DFT results

At the HSE06 level, the (001) surface plane of YIrO4 (P2_1/c) (thickness t = 7.2 Å) (remark: doubtful: it includes the strain energy of another functional's geometry) shows a surface energy per unit area of 1.20 J m⁻². At the PET-OMat-S (machine-learned potential) level, the (110) surface of MnFe3PtPd (Pmm2) (6.4 Å film) shows a surface energy per unit area of 1.88 J m⁻². At the r²SCAN+SOC level, the (010) surface plane of Zr3S (Cmcm) (thickness t = 5.0 Å) (remark: doubtful: it includes the strain energy of another functional's geometry) shows a surface energy per unit area of 1.83 J m⁻². At the BLYP level, the (001) surface plane of RuPS (P2_1/c) (thickness t = 8.1 Å) (remark: doubtful: it includes the strain energy of another functional's geometry) shows a surface energy per unit area of 0.61 J m⁻².